First-principles data

vapor-phase oxidative addition (OA) step RhCl(CO)₂ + GeH₄ → RhH(GeH₃)Cl(CO)₂ / CCSD(T)//ωB97X-D3(BJ) (remark: the same calculation in ωB97M-V missed its lab check on activation energies; its basis overbinds saddles with such heavy atoms, so the barrier is probably too low) / H(TS) − ΣH(isolated starting reactants) at 298 K for step 2 of 2 on the singlet path -78.0 kJ/mol
bimolecular gas-phase exchange Co(CH₂CHCH₂)(CO)₃ + BCl₃ → CoCl(CO)₃ + BCl₂CH₂CHCH₂ / PBE0-D3(BJ)//ωB97X-D3(BJ) (ωB97X-V for some structures) (remark: not checked against measurements; part of the path wasn't followed, so the barrier may be higher) / H(TS) − ΣH(isolated starting reactants) at 298 K for step 2 of 2 on the singlet path 5.9 kJ/mol
gas-phase conversion of SiHCl(NH₂)₂ to SiH(NH₂)₃ via protonolysis by NH₃ with release of HCl / PW6B95-D3(BJ)//ωB97X-D3(BJ) (remark: the same calculation in ωB97M-V missed its lab check on activation energies) / H(TS) − ΣH(isolated starting reactants) at 298 K for step 2 of 2 on the singlet path 11.4 kJ/mol
gas-phase silylation Ir(cod)Cp + SiH4 → Ir(SiH3)(cod) + CpH, cod: 1,5-cyclooctadiene / PBE0-D3(BJ)//ωB97X-D3(BJ) (remark: not checked against measurements; a lower saddle may exist) / H(TS) − ΣH(isolated starting reactants) at 298 K for step 2 of 2 on the singlet path 103.5 kJ/mol